{"compound": "O4SiTi", "space_group": "No. 88", "system": "uniaxial strain ∥ [110]: +4.5%", "method": "r2SCAN", "remark": "doubtful", "mean electron mass [m_e]": 3.81}
{"compound": "O8Sb2SrTi", "space_group": "No. 15", "method": "PBEsol", "mean electron mass [m_e]": 1.06}
{"compound": "SnO2 (tin oxide)", "space_group": "No. 40", "method": "optB88-vdW", "mean electron mass [m_e]": 0.54, "experiment": "SnO2 (P42/mnm): electron mass = 0.3 m_e (density-of-states)"}
{"compound": "SrMg4O5", "space_group": "C2/m", "system": "+3% biaxial strain in the (001) plane", "method": "PBEsol", "mean electron mass [m_e]": 0.32}
{"compound": "Cd2AlIn3S8 (cadmium aluminum indium sulfide)", "space_group": "No. 166", "method": "BEEF-vdW", "mean electron mass [m_e]": 0.14}
{"compound": "AgCN", "space_group": "No. 160", "system": "ε_biax = -1% in the (11-20) plane", "method": "HSE06+D3", "mean electron mass [m_e]": 0.63}
{"compound": "As3F3Ga4", "space_group": "No. 8", "method": "GLLB-SC", "mean electron mass [m_e]": 0.10}
{"compound": "Ti4Rh4Bi3As", "space_group": "P-43m", "method": "revTPSS", "mean electron mass [m_e]": 0.78}
{"compound": "NaRhS2 (sodium rhodium sulfide)", "space_group": "No. 164", "method": "r2SCAN+SOC", "mean electron mass [m_e]": 0.41}
{"compound": "C28H30O2S2", "space_group": "P-1", "method": "TASK", "mean electron mass [m_e]": 2.06}
{"compound": "B2Ge2H12N2", "space_group": "No. 14", "system": "pressurized to 4 GPa", "method": "rVV10", "mean electron mass [m_e]": 0.56}
{"compound": "C4H5N3O2", "space_group": "No. 1", "method": "vdW-DF-cx", "mean electron mass [m_e]": 2.83}
{"compound": "Ca3GeO5", "space_group": "No. 215", "system": "ε_biax = -0.5% in the (001) plane", "method": "r2SCAN", "mean electron mass [m_e]": 0.43}
{"compound": "GaVO4 (gallium vanadium oxide)", "space_group": "No. 1", "method": "SOGGA", "remark": "doubtful", "mean electron mass [m_e]": 5.65}
{"compound": "RbKS", "space_group": "Pnma", "method": "MS-PBEl", "mean electron mass [m_e]": 0.34}
{"compound": "CO2", "space_group": "No. 205", "system": "uniaxial strain ∥ [110]: +1.5%", "method": "rev-vdW-DF2", "mean electron mass [m_e]": 0.72}
{"compound": "Mg2SnO4 (magnesium tin oxide)", "space_group": "No. 12", "method": "r2SCAN", "mean electron mass [m_e]": 0.32}
{"compound": "HgMg4Se2Te3", "space_group": "No. 160", "system": "uniaxial strain ∥ [11-20]: +1.6%", "method": "HSE06", "mean electron mass [m_e]": 0.15}
{"compound": "RbLiMoO4 (rubidium lithium molybdenum oxide)", "space_group": "No. 159", "method": "vdW-DF-cx", "remark": "doubtful", "mean electron mass [m_e]": 5.11}
{"compound": "InGaAlN3 (indium gallium aluminum nitride)", "space_group": "No. 107", "method": "r2SCAN-L", "mean electron mass [m_e]": 0.51}
{"compound": "C5H6N2O5", "space_group": "No. 2", "method": "MGGAC", "remark": "doubtful", "mean electron mass [m_e]": 6.08}
{"compound": "Bi3AsS3Te3", "space_group": "Pm", "method": "r2SCAN+rVV10", "mean electron mass [m_e]": 0.33}
{"compound": "Tl2MgBr2Cl2", "space_group": "I4/mmm", "method": "LDA", "mean electron mass [m_e]": 0.36}
{"compound": "Ag2MgO4Si", "space_group": "No. 82", "method": "SCAN", "mean electron mass [m_e]": 0.38}
{"compound": "C7H8N4Te", "space_group": "No. 4", "system": "ε_biax = -2% in the (010) plane", "method": "r2SCAN+D3(BJ)", "remark": "doubtful", "mean electron mass [m_e]": 4.07}
{"compound": "Rb3SbTe4", "space_group": "No. 217", "method": "r2SCAN", "mean electron mass [m_e]": 0.51}
{"compound": "intermetallic MgZrCoIn", "space_group": "No. 216", "method": "HSE06", "mean electron mass [m_e]": 1.02}
{"compound": "Ge4Si", "space_group": "No. 166", "system": "pressurized to 4.5 GPa", "method": "r2SCAN", "mean electron mass [m_e]": 0.28}
{"compound": "TlLi2BiCl6 (thallium lithium bismuth chloride)", "space_group": "No. 148", "method": "r2SCAN", "mean electron mass [m_e]": 0.85}
{"compound": "K2TaNbO6 (potassium tantalum niobium oxide)", "space_group": "No. 8", "system": "under uniaxial strain of +2% in the [001] direction, other dimensions fixed", "method": "TASK", "remark": "doubtful", "mean electron mass [m_e]": 0.73}
{"compound": "CS2", "space_group": "No. 136", "system": "(001) plane strained biaxially by +2.25%, remaining dimensions unchanged", "method": "rVV10", "remark": "doubtful", "mean electron mass [m_e]": 1.09}
{"compound": "H8N2S2Sn4", "space_group": "No. 15", "system": "ε_biax = -2% in the (001) plane", "method": "r2SCAN", "mean electron mass [m_e]": 0.69}